Computed values

PBEsol predicts that a zinc-for-nickel substitution (ZnNi) in cubic Eu3 In4 Ni4 [I-43m] (dopant: Zn, 25%) has a net μ_spin per cell of 21.23 μ_B and a maximum local spin moment of 6.578 μ_B.
PBEsol+D3 predicts that a phosphorus-for-selenium substitution (PSe) (site 4 of 4) in trigonal Ga3 In1 Se4 [P3m1] (substituted fraction x = 1/16) (remark: doubtful) has a net μ_spin per cell of 0.209 μ_B and a maximum local spin moment of 0.016 μ_B.
r²SCAN predicts that a titanium-for-scandium substitution (TiSc) in orthorhombic LaScO3 (dopant: Ti, 25%) has a net μ_spin per cell of 1 μ_B and a maximum local spin moment of 0.754 μ_B.
PBE gives a neutral Na vacancy in K2NaGaP2 [C2/c] (24-atom cell) (remark: doubtful) a net μ_spin per cell of 1 μ_B.
PBE predicts that a neutral barium monovacancy (VBa) in orthorhombic Ba2 O9 Sr1 Ti3 [Pmm2] (supercell size: 30 atoms) (remark: doubtful: the moment doesn't fit the electron count, so bands are partly filled on this k-mesh) has a net μ_spin per cell of 0.569 μ_B and a maximum local spin moment of 0.091 μ_B.
r2SCAN+rVV10 predicts that a cadmium-for-aluminum substitution (CdAl) in rhombohedral Al1 In1 O6 Sc2 [R3] (substituted fraction x = 1/4) has a net μ_spin per cell of 1 μ_B and a maximum local spin moment of 0.129 μ_B.
r²SCAN predicts that a carbon-for-nitrogen substitution (CN) (next to 1 Al and 5 Ga) in orthorhombic Al1 Ga3 N4 [Cmmm] (dopant: C, 25%) (remark: doubtful) has a net μ_spin per cell of 0.231 μ_B and a maximum local spin moment of 0.079 μ_B.
PBEsol predicts that neutral antisite tellurium on the germanium sublattice (TeGe) in rhombohedral GeTe (supercell size: 32 atoms) (remark: doubtful) has a net μ_spin per cell of 0.211 μ_B and a maximum local spin moment of 0.033 μ_B.
r²SCAN predicts that a neutral magnesium monovacancy (VMg) in rhombohedral Mg1 O2 Zn1 [R3m] (supercell size: 28 atoms) has a net μ_spin per cell of 2 μ_B and a maximum local spin moment of 0.379 μ_B.
HSE06 gives a germanium-for-gallium substitution (GeGa) (next to 2 P and 2 Sb) in monoclinic Al1 Ga3 P1 Sb3 [Cm] (dopant: Ge, 8.33%) (remark: doubtful) a net μ_spin per cell of 0.000 μ_B and a maximum local spin moment of 0.000 μ_B.
revPBE+D3(BJ) predicts that a silicon-for-phosphorus substitution (SiP) (site 1 of 3) in orthorhombic Al3 As1 Ga3 P5 [Pmm2] (substituted fraction x = 1/10) (remark: doubtful) has a net μ_spin per cell of 0.436 μ_B and a maximum local spin moment of 0.128 μ_B.
PBE+D3(BJ) gives Ge substituting for In in β-InSe [P63/mmc] (1 in 16) (remark: doubtful: the moment doesn't fit the electron count, so bands are partly filled on this k-mesh) a net μ_spin per cell of 0.761 μ_B and a maximum local spin moment of 0.093 μ_B.
r2SCAN+rVV10 gives Pb substituting for Li in layered LiCoO2 [R-3m] (under +2% of biaxial strain in the (0001) plane, 12.5% Pb) (remark: doubtful: the moment doesn't fit the electron count, so bands are partly filled on this k-mesh) a net μ_spin per cell of 22.65 μ_B and a maximum local spin moment of 2.851 μ_B.
LDA predicts that a boron-for-silicon substitution (BSi) in α-cristobalite SiO2 (substituted fraction x = 1/8) has a net μ_spin per cell of 1 μ_B and a maximum local spin moment of 0.187 μ_B.
r²SCAN predicts that a neutral chromium monovacancy (VCr) in rhombohedral Cr1 F3 [R-3c] (supercell size: 32 atoms) has a net μ_spin per cell of 18 μ_B and a maximum local spin moment of 2.202 μ_B.
r²SCAN predicts that a germanium-for-antimony substitution (GeSb) (next to 1 Ga and 3 In) in triclinic As3 Ga3 In2 Sb2 [P1] (substituted fraction x = 1/6) (remark: doubtful: the moment doesn't fit the electron count, so bands are partly filled on this k-mesh) has a net μ_spin per cell of 0.764 μ_B and a maximum local spin moment of 0.092 μ_B.
PBE gives a neutral H interstitial in Mg4HfTiO8 [C2/m] (28-atom cell) (remark: doubtful) a net μ_spin per cell of 1.001 μ_B and a maximum local spin moment of 0.445 μ_B.
PBE predicts that a neutral antimony monovacancy (VSb) in cubic Na3 O3 Sb1 [I-43m] (supercell size: 28 atoms) has a net μ_spin per cell of 3 μ_B and a maximum local spin moment of 0.766 μ_B.
PBE predicts that neutral antisite aluminum on the arsenic sublattice (AlAs) (site 3 of 4) in rhombohedral Al1 As6 Ga5 [R3] (supercell size: 48 atoms) (remark: doubtful) has a net μ_spin per cell of 0.491 μ_B and a maximum local spin moment of 0.042 μ_B.
r²SCAN gives a neutral I vacancy (site 2 of 2) in TlPbI3 [Cmcm] (30-atom cell) a net μ_spin per cell of 1.002 μ_B and a maximum local spin moment of 0.145 μ_B.
PBEsol gives a tantalum-for-tungsten substitution (TaW) in 2H-WSe2 (25% Ta doping, +0.8% biaxial strain in the (0001) plane) (remark: doubtful) a net μ_spin per cell of 0.212 μ_B and a maximum local spin moment of 0.171 μ_B.
PBE+D3(BJ) gives a tin-for-molybdenum substitution (SnMo) (site 1 of 2) in triclinic Mo1 S1 Se1 [P-1] (substituted fraction x = 1/8) (remark: doubtful: the moment doesn't fit the electron count, so bands are partly filled on this k-mesh) a net μ_spin per cell of 1.199 μ_B and a maximum local spin moment of 0.237 μ_B.
LAK gives a neutral N vacancy (site 1 of 6) in InGaAl4N6 [P3m1] (36-atom cell) (remark: doubtful) a net μ_spin per cell of 1 μ_B.
PW91+U gives an antimony-for-hafnium substitution (SbHf) in tetragonal Hf1 O4 Sn1 [I41/amd] (substituted fraction x = 1/4) (remark: doubtful) a net μ_spin per cell of 0.104 μ_B and a maximum local spin moment of 0.027 μ_B.